Simulation summary

At the PBEsol+DMFT level, CaNiO2 [P4/mmm] (at 4 GPa) shows a largest persistent d-electron local moment in the paramagnet of 1.642 Bohr magnetons and a largest unscreened (instantaneous) d-shell local moment of 1.764 Bohr magnetons.

According to PBEsol+DMFT, MoSn3S5Se3 [Cm] has a largest persistent d-electron local moment in the paramagnet of 1.085 Bohr magnetons, a largest unscreened (instantaneous) d-shell local moment of 2.034 Bohr magnetons and a quasiparticle mass renormalisation of 1.643.

According to PBEsol+DMFT, MnScSn [Pnma] has a largest persistent d-electron local moment in the paramagnet of 3.195 Bohr magnetons and a largest unscreened (instantaneous) d-shell local moment of 3.410 Bohr magnetons.

At the PBEsol+DMFT level, Ca2ClCrO3 [P4/nmm] shows a largest persistent d-electron local moment in the paramagnet of 2.863 Bohr magnetons and a largest unscreened (instantaneous) d-shell local moment of 3.014 Bohr magnetons.

At the PBEsol+DMFT level, NiO8PdSn2 [Imm2] shows a largest persistent d-electron local moment in the paramagnet of 0.044 Bohr magnetons and a largest unscreened (instantaneous) d-shell local moment of 1.197 Bohr magnetons.

According to PBEsol+DMFT, Fe13Ge3 [Pm-3m] (+0.75% biaxial strain in the (001) plane) has a largest persistent d-electron local moment in the paramagnet of 2.310 Bohr magnetons and a largest unscreened (instantaneous) d-shell local moment of 2.573 Bohr magnetons.

At the PBEsol+DMFT level, AgAl5BaNi [Imm2] shows a largest persistent d-electron local moment in the paramagnet of 0.018 Bohr magnetons, a largest unscreened (instantaneous) d-shell local moment of 0.943 Bohr magnetons and a quasiparticle mass renormalisation of 1.034.

According to PBEsol+DMFT, FeNi2 [P2/m] (+3.6% shear strain between [010] and [001]) has a largest persistent d-electron local moment in the paramagnet of 2.213 Bohr magnetons and a largest unscreened (instantaneous) d-shell local moment of 2.567 Bohr magnetons.

According to PBEsol+DMFT, TlFeSe2 [C2/m] (remark: not the ground state) has a largest persistent d-electron local moment in the paramagnet of 1.057 Bohr magnetons, a largest unscreened (instantaneous) d-shell local moment of 2.091 Bohr magnetons and a quasiparticle mass renormalisation of 2.047.

At the PBEsol+DMFT level, AlNa2NiO4 [P2/m] (remark: not the ground state) shows a largest persistent d-electron local moment in the paramagnet of 0.964 Bohr magnetons, a largest unscreened (instantaneous) d-shell local moment of 1.376 Bohr magnetons and a quasiparticle mass renormalisation of 3.563.

According to PBEsol+DMFT, stannite-type CuInMn2Se4 [I-42m] (+1% uniaxial strain along [110], other dimensions held) has a largest persistent d-electron local moment in the paramagnet of 4.814 Bohr magnetons and a largest unscreened (instantaneous) d-shell local moment of 4.833 Bohr magnetons.

At the PBEsol+DMFT level, AuHfMn [I4mm] (remark: not the ground state) shows a largest persistent d-electron local moment in the paramagnet of 2.974 Bohr magnetons and a largest unscreened (instantaneous) d-shell local moment of 3.260 Bohr magnetons.

According to PBEsol+DMFT, CoIr2Ru2 [R3m] has a largest persistent d-electron local moment in the paramagnet of 0.604 Bohr magnetons and a largest unscreened (instantaneous) d-shell local moment of 1.585 Bohr magnetons.

At the PBEsol+DMFT level, CrB-type BV (-2.25% uniaxial strain along [100], other dimensions held) shows a largest persistent d-electron local moment in the paramagnet of 0.051 Bohr magnetons, a largest unscreened (instantaneous) d-shell local moment of 1.758 Bohr magnetons and a quasiparticle mass renormalisation of 1.171.

At the PBEsol+DMFT level, Fe5Sn2Ge [I4/mmm] shows a largest persistent d-electron local moment in the paramagnet of 2.413 Bohr magnetons and a largest unscreened (instantaneous) d-shell local moment of 2.642 Bohr magnetons.

At the PBEsol+DMFT level, NiSe2 [Pbca] (on the lattice of PdSe2) shows a largest persistent d-electron local moment in the paramagnet of 0.372 Bohr magnetons, a largest unscreened (instantaneous) d-shell local moment of 1.110 Bohr magnetons and a quasiparticle mass renormalisation of 1.677.

At the PBEsol+DMFT level, TiAg3 [I4/mmm] shows a largest persistent d-electron local moment in the paramagnet of 0.788 Bohr magnetons, a largest unscreened (instantaneous) d-shell local moment of 1.847 Bohr magnetons and a quasiparticle mass renormalisation of 1.657.

According to PBEsol+DMFT, AsCuSe4 [I41md] has a largest persistent d-electron local moment in the paramagnet of 0.013 Bohr magnetons, a largest unscreened (instantaneous) d-shell local moment of 0.529 Bohr magnetons and a quasiparticle mass renormalisation of 1.004.

At the PBEsol+DMFT level, AlMnSn [P4/nmm] shows a largest persistent d-electron local moment in the paramagnet of 2.102 Bohr magnetons and a largest unscreened (instantaneous) d-shell local moment of 2.685 Bohr magnetons.

According to PBEsol+DMFT, GaMn3Se8V [R3m] (-0.5% biaxial strain in the (0001) plane) has a largest persistent d-electron local moment in the paramagnet of 2.290 Bohr magnetons and a largest unscreened (instantaneous) d-shell local moment of 2.755 Bohr magnetons.

At the PBEsol+DMFT level, D019 Ti3Sn [P63/mmc] (+0.75% uniaxial strain along [0001]) shows a largest persistent d-electron local moment in the paramagnet of 0.262 Bohr magnetons, a largest unscreened (instantaneous) d-shell local moment of 1.692 Bohr magnetons and a quasiparticle mass renormalisation of 1.297.

According to PBEsol+DMFT, AgCaCoSi2 [I-4m2] (on the lattice of CaCoCuSi2) has a largest persistent d-electron local moment in the paramagnet of 0.431 Bohr magnetons, a largest unscreened (instantaneous) d-shell local moment of 1.415 Bohr magnetons and a quasiparticle mass renormalisation of 1.491.

At the PBEsol+DMFT level, Cu9MnNb2 [P4/mmm] (remark: not the ground state) shows a largest persistent d-electron local moment in the paramagnet of 3.613 Bohr magnetons and a largest unscreened (instantaneous) d-shell local moment of 3.719 Bohr magnetons.

At the PBEsol+DMFT level, Nb2FeIr3 [Cmmm] shows a largest persistent d-electron local moment in the paramagnet of 0.625 Bohr magnetons, a largest unscreened (instantaneous) d-shell local moment of 1.948 Bohr magnetons and a quasiparticle mass renormalisation of 1.424.